DFT results

vdW-DF-cx gives a neutral Ag-on-Ba antisite in BaAg2GeS4 in I222 (32-atom cell, from the pure elements) (remark: doubtful: it includes the strain energy of another functional's geometry) a defect formation enthalpy ΔH_f of 5.61 eV. MACE-MPA-0 (machine-learned potential) gives neutral Mn on the Co site (site 1 of 2) in MnCo3Al4 intermetallic in P4/mmm (32-atom cell, from the pure elements) a defect formation enthalpy ΔH_f of 0.71 eV. r²SCAN+D3(BJ)-ATM+SOC gives a neutral Se vacancy (site 3 of 3) in Ca4MgSe5 (calcium magnesium selenide) in R-3m (40-atom cell, from the pure elements) (remark: doubtful: it includes the strain energy of another functional's geometry) a defect formation enthalpy ΔH_f of 5.03 eV. vdW-DF3-opt2 gives neutral interstitial F in TaW4S9Te in R3m (45-atom cell, from the pure elements) (remark: doubtful: it includes the strain energy of another functional's geometry) a defect formation enthalpy ΔH_f of -1.00 eV. MACE-MPA-0 (machine-learned potential) gives neutral Bi on the Ta site in Ba2BiTaO6 (barium bismuth tantalum oxide) in R-3 (40-atom cell, from the pure elements) a defect formation enthalpy ΔH_f of 7.26 eV. r²SCAN predicts that a neutral In vacancy (6-fold site) in CsIn3 in F222 (24-atom cell, In-rich) (remark: doubtful: a label or description may not fit the structure that was computed) has a defect formation enthalpy ΔH_f of 1.34 eV. BEEF-vdW predicts that neutral Se on the S site (site 1 of 3) in Ge7S3Se4 in Cm (42-atom cell, from the pure elements) (remark: doubtful: it includes the strain energy of another functional's geometry) has a defect formation enthalpy ΔH_f of 0.28 eV. PET-OMat-S (machine-learned potential) predicts that a neutral Ba vacancy (9-fold site) in Ba3InSe4Cl in I4/mcm (36-atom cell, from the pure elements) has a defect formation enthalpy ΔH_f of 5.50 eV. optB88-vdW gives a neutral Se vacancy (site 7 of 10) in Nb3Se5 (niobium selenide) in P1 (48-atom cell, Nb-rich) (remark: doubtful: it includes the strain energy of another functional's geometry) a defect formation enthalpy ΔH_f of 1.56 eV. HSE06 predicts that a neutral In interstitial in InCoSb in F-43m (24-atom cell, from the pure elements) (remark: doubtful: it includes the strain energy of another functional's geometry) has a defect formation enthalpy ΔH_f of 2.41 eV. HSE06 predicts that a neutral Pd vacancy (next to 1 Al, 2 In and 9 Pd) in Pd8InAl2 intermetallic in P-1 (33-atom cell, from the pure elements) (remark: doubtful: it includes the strain energy of another functional's geometry) has a defect formation enthalpy ΔH_f of 1.63 eV. HSE06 gives a neutral N vacancy in SrLa2InN (strontium lanthanum indium nitride) in P4/mmm (30-atom cell, from the pure elements) (remark: doubtful: it includes the strain energy of another functional's geometry) a defect formation enthalpy ΔH_f of 3.04 eV.